DFT results

Within r2SCAN ΔSCF on r2SCAN+rVV10 geometries, a Cl atom (in Cl3HSW; bonded to W; accepting 2 H bonds from O; one of 3 alike) of the adsorbed product of the step O-WCl4* + H2S → O-WCl3(SH)* + HCl (earlier: WCl5 binds at O-H and loses Cl as HCl) on α-cristobalite SiO$_{2}$(101) slab with single (Q3) silanols at a coverage of 4.9 nm⁻² (coverage 0.61 × 10¹⁴ cm⁻²) (remark: not checked against measurements; the product may have lower forms) is found to have a core-level Cl 2p3/2 binding-energy shift (relative to Cl bonded to H in gaseous HCl) of -2.23 eV, an initial-state part of the Cl 2p3/2 shift (relative to Cl bonded to H in gaseous HCl) of 0.18 eV and a final-state (screening) part of the Cl 2p3/2 shift (relative to Cl bonded to H in gaseous HCl) of -2.41 eV.
Within HSE06 ΔSCF on r2SCAN+rVV10 geometries, a C atom (in C6H17HfN2O; bonded to 2 H, N and C; 1.1 Å below the adsorbate-free surface's top heavy atom) of the adsorbed product of the step O-Hf(NEtMe)3* + H2O → O-Hf(NEtMe)2(OH)* + HNEtMe (earlier: Hf(NEtMe)4 binds at O-H and loses NEtMe as HNEtMe) on amorphous HfO2 with 6.7 OH per nm² (coverage 0.84 per nm²) (remark: its lab check passed, but had no case like this; one small patch, and a learned potential made the glass; the product may have lower forms) is found to have a core-level C 1s binding energy (from the vacuum level of the adsorbate-free surface, calibrated to one measured line) of 289.68 eV.